DFT results

r²SCAN on HSE06 geometries predicts that the Mg(B)-Si(B) complex in zincblende boron nitride (charge +1, spin 1/2, about Cs symmetry, nucleus: B with 4 N at 1.55 to 1.57 Å, 2.7 Å from the atom with the most spin) has an e²qQ/h for ¹¹B of -0.17 MHz and an atomic spin population (Voronoi partitioning) of -0.003 electrons.

DFT-PBEsol predicts that a 3-atom tungsten cluster on the bare (110) surface of rutile TiO2 (unreacted with the surface) (remark: the same calculation in r2SCAN+rVV10 missed its lab check; rests on an intact structure that is metastable against reacting with the surface; depends on the slab's thickness) has an E_upright/heaped − E_flat of -0.01 eV.

DFT-HSE06 predicts that the Rh(Ga) defect in hexagonal gallium nitride (charge +1, spin 1/2, about C1 symmetry, nucleus: Rh with 4 N at 1.95 to 2.00 Å, part of the defect and with the most spin) has an atomic spin population (Voronoi partitioning) of 0.573 electrons, an atomic p spin population ρp (PAW sphere) of 0.032 electrons, an integrated d spin density inside the atomic PAW sphere of 0.499 electrons and an atomic f spin population ρf (PAW sphere) of 0.001 electrons.

r²SCAN ΔSCF on r²SCAN+rVV10 geometries gives a surface N atom (bonded to 2 Si, and to Al of the adsorbate; 0.4 Å below the adsorbate-free surface's top heavy atom; one of 3 alike) beside reacted AlEt3 (split into Al (on N) and 3 × C2H5 (on Si)) on β-Si3N4 (0001) surface without adsorbates (coverage 0.67 per nm²) (remark: its lab check passed, but had no case like this; the surface is metastable, as it has a lower form; other products may be lower) an EB(N 1s) (adsorbate-free surface E_vac = 0, calibrated to one experimental line) of 402.42 eV, an EB(N 1s) − EB(substrate N 1s) of -0.22 eV, an initial-state part of BE(N 1s) − BE(substrate N 1s) of -0.13 eV and a core-hole screening contribution to the N 1s BE shift relative to the substrate signal of -0.09 eV.

HSE06 on r²SCAN geometries gives a-SiOₓ, x = 1.5, with a single Mo interstitial (charge 0, mean over cells) (remark: not checked against measurements; the glass is a bond-switching model; an electronic state is unsure) an Em (10 Å, from lowest-energy site) of 3.70 eV.

r²SCAN with HSE06 band edges predicts that the Sn(Mg) defect in cubic Zn7MgSe8 (#216) (an ordered alloy, in the growth that favours it most, with chemical potentials relative to the elements of 0 eV for Sn and -2.04 eV for Mg) (remark: not checked against measurements) has a formation energy at the VBM for charge state +2 of -1.41 eV, a formation energy at the VBM for charge state +1 of -0.10 eV, a formation energy at the VBM for charge state 0 of 1.66 eV and a defect formation enthalpy with the Fermi energy at midgap of 1.09 eV.

r²SCAN+rVV10 gives a C atom (bonded to 3 H and N; C-N 1.49 Å) of intact adsorbed HNMe2 on AlN(0001), with three F for every four top Al atoms (coverage 1.00 per nm²) (remark: the slab has an unscreened polarization field; a bond of the surface opens) a d_min(C–H) of 1.09 Å, a length of the longest carbon–hydrogen bond of 1.10 Å and a vertical distance above the highest heavy atom of the adsorbate-free surface of 0.6 Å.

PBEsol on r²SCAN geometries predicts that Ni_i in amorphous Y2O3 (mean over cells' lowest sites) (remark: not checked against measurements; a learned potential made the glass; charge or spin leaves the guest in some cells; an electronic state is unsure) has an ε(0/-1) − Ev of 3.43 eV.

DFT-r2SCAN gives the F(O) defect in zircon-type hafnium silicate (net spin 1 μB at charge 0 and 0 μB at charge -1) (remark: one charge is never the lowest (negative U); such energies were too low in their lab check) a vertical emission energy for radiative electron capture at charge state 0 of 0.23 eV, a vertical optical transition energy for electron ionization at q = -1 of 3.79 eV, a vertical emission energy for radiative capture of a hole by the defect in charge state -1 of 2.20 eV and a vertical photoionisation energy for hole release from charge state 0 of 5.76 eV.

r²SCAN+rVV10 with HSE06 band edges predicts that Pd on Ge's site in Ge4SeS3 (P-1) (an ordered alloy, on the 2i site with 2 S + 1 Se neighbours at a mean 2.48 Å) has a highest stable defect charge state of 0.00 e and a lower limit of the stable charge states of -2 e.

LAK with a full core hole on r²SCAN geometries predicts that an O atom (neighbours Ga at 1.84 Å (which has 4 O), In at 2.11 Å (5 O), In at 2.22 Å (5 O)) in amorphous In-Ga-Zn oxide (In:Ga:Zn = 2:2:1) (defect-free, quenched sample 6, 1 eV broadening, energy scale calibrated to ZnO's measured peak) (remark: such values missed their lab check; a learned potential made the glass) has an onset energy of the oxygen K-edge NEXAFS spectrum at the 0.25 Mb level of 531.66 eV, a normalized first moment of the O K-edge XAS spectrum over 528–548 eV of 538.19 eV, an energy of the 1st of 3 peaks in the oxygen K-edge X-ray absorption spectrum of 533.9 eV, a photon energy of O K-edge absorption peak 2 of 3 of 537.6 eV and a photon energy at the 3rd of 3 O K-edge absorption maxima of 544.2 eV.

DFT-PBEsol gives S diffusion along the coincidence interface of Rh(111) with Si-terminated 3C-SiC(111) (matched at 4:3 surface cells, rotated by 30°, SiC strained by 0.7% and 0.7%) (remark: the same calculation in r2SCAN missed its lab check; an idealized interface) a segregation energy from the Rh lattice interior, most stable bulk site as reference (negative = stable segregation) of -0.61 eV.

PBE0-D3(BJ) on r²SCAN+rVV10 geometries predicts that the reaction Si-O + H2 → Si-H + H-O of one molecule with one Si-O bond in densified SiO2 glass (at one 1.65 Å bond picked for a low product, with the attacked Si bonded to 4 O, and the leaving O to 2 Si at an angle of 124° to the bond) (remark: the glass is a bond-switching model) has a calculated Eg(Γ) before the molecule arrives of 8.19 eV, a calculated zone-center band gap of the supercell with the intact molecule next to the reaction site of 8.24 eV, a calculated band gap Eg at Γ for the transition structure of 7.73 eV and a calculated Γ-point band gap of the product supercell of 7.91 eV.

PBEsol on HSE06 geometries predicts that a vanadium dopant on a germanium site in argutite (germanium dioxide) (charge 0, spin 1/2, about D2h symmetry, nucleus: Ge with 6 O at 1.87 to 1.92 Å, 2.89 Å from the atom with the most spin, mean of 2 alike) has a ⁷³Ge NQCC (eQV_zz/h) of -17.3 MHz and an atomic spin population (Voronoi partitioning) of 0.014 electrons.

harmonic transition-state theory on optB88-vdW//rev-vdW-DF2 gives CH3OH* dissociation into CH3* and OH* on F-precovered Ru(0001) (11.8 F/nm²) (1.02 nm² cell) (remark: the same calculation in rev-vdW-DF2 missed its lab check on clean surfaces' barriers) a log10 of the forward rate coefficient in s⁻¹ at 200 °C of -12.7, a log10 of the forward rate coefficient in s⁻¹ at 300 °C of -8.2, a log10 of the forward rate coefficient in s⁻¹ at 400 °C of -5.1, a log10 kb (s⁻¹ per site, unit coverages) at 300 °C of 2.4 and a log₁₀ of the reaction probability per gas-surface collision at 300 °C, without blocking by the layer of -12.9.

HSE06 on r²SCAN geometries gives Fe on Ga's site at the Ga core of the 30° Shockley partial in GaSb (F-43m) (Burgers vector 1/6⟨112⟩, line along ⟨110⟩, glide plane (111), core structure: glide set, with its core atoms paired along the line, one defect per 17.3 Å of line) (remark: not checked against measurements; one charge is missing in this method; includes the potential of a charged line, which depends on the cell; an electronic state is unsure) a (0/-1) transition level above the bulk valence band maximum for the defect at the dislocation core of 0.15 eV.